First-principles data

r2SCAN gives NiAuZn (Cm) an interband ε2 averaged over 800–2500 nm of 32.
r2SCAN predicts that Y2Ni4ZnAs3 (P-4m2) has an interband ε2 averaged over 800–2500 nm of 26.
r2SCAN gives Ti₂Ni₃Cu₂ (C2/m) an interband ε2 averaged over 800–2500 nm of 30.
r2SCAN predicts that PtAu₂Zn₃ (C2/c) has an interband ε2 averaged over 800–2500 nm of 23.
r2SCAN gives Nb₅Mn₄Fe (P4/mmm) an interband ε2 averaged over 800–2500 nm of 30.
r2SCAN predicts that Ti₂Ni₂Ir₂ZnAl (P4̄m2) has an interband ε2 averaged over 800–2500 nm of 24.
r2SCAN predicts that Ta4Ga2C (Pbam) has an interband ε2 averaged over 800–2500 nm of 26.
r2SCAN gives CaGaSi (P6₃/mmc) an interband ε2 averaged over 800–2500 nm of 11.
r2SCAN predicts that Rh4In3Sn (I4/mmm) has an interband ε2 averaged over 800–2500 nm of 14.
r2SCAN predicts that Nb₆Ru₅Pt (C2/m) has an interband ε2 averaged over 800–2500 nm of 47.
r2SCAN gives HfTaGa₆ (P4/mmm) an interband ε2 averaged over 800–2500 nm of 22.
r2SCAN gives NbV₂W₂ (R3̄m) an interband ε2 averaged over 800–2500 nm of 52.
r2SCAN predicts that BaRu₂Ge₂ (I4/mmm) has an interband ε2 averaged over 800–2500 nm of 19.
r2SCAN predicts that Pd₄Cu₃As (I4/mmm) has an interband ε2 averaged over 800–2500 nm of 34.
r2SCAN predicts that CaY3Ir8 (R3m) has an interband ε2 averaged over 800–2500 nm of 60.
r2SCAN gives Fe₃Ir₄ (I4/mmm) an interband ε2 averaged over 800–2500 nm of 74.